DFT results

## YV2Ru3 (space group No. 123)
MS-B86bl results
mean density of states in a window of roughly ±0.2 eV centred on EF: 0.798 states/eV per atom

## Ta4CrMn3 (space group No. 123)
rMS-RPBEl results
mean density of states in a window of roughly ±0.2 eV centred on EF: 0.430 states/eV per atom
spin polarisation of the electronic states near the Fermi level: -32.65 %
highest spin moment of any atom: 0.585 μ_B

## TiSe2 (space group No. 186), at 3 GPa
HSE06+D3(BJ) results
remark: doubtful: the average over energy may be far from the value at the Fermi level itself, and can even change the other way
mean density of states in a window of roughly ±0.2 eV centred on EF: 0.161 states/eV per atom

## Mo3Pt4Co (space group No. 35)
HSE06 hybrid DFT results
mean density of states in a window of roughly ±0.2 eV centred on EF: 0.488 states/eV per atom
isotropic shear modulus μ (Hill approximation): 109.5 GPa
E_VRH: 290.6 GPa
Poisson's ratio (Voigt–Reuss–Hill average): 0.327
speed of sound (longitudinal, polycrystalline): 5.155 km/s
vt (polycrystal): 2.614 km/s

## Pt2CoNiAl6 (space group No. 6), +4.5% biaxial strain in the (001) plane, other dimensions held
r2SCAN-L results
mean density of states in a window of roughly ±0.2 eV centred on EF: 0.342 states/eV per atom

## Nb2Ru3 (space group No. 139)
OFR2 results
mean density of states in a window of roughly ±0.2 eV centred on EF: 0.749 states/eV per atom

## HfNiSi3 (space group No. 10), -1.6% biaxial strain in the (100) plane
r2SCAN meta-GGA results
mean density of states in a window of roughly ±0.2 eV centred on EF: 0.168 states/eV per atom
elastic strain energy: 8.511 meV atom⁻¹
average in-plane stress (tensile positive): -5.855 GPa

## MnFeCo2Ni (space group No. 42), +2.4% biaxial strain in the (001) plane, other dimensions held
r2SCAN meta-GGA results
mean density of states in a window of roughly ±0.2 eV centred on EF: 0.764 states/eV per atom
spin polarisation of the electronic states near the Fermi level: -54.42 %
highest spin moment of any atom: 3.096 μ_B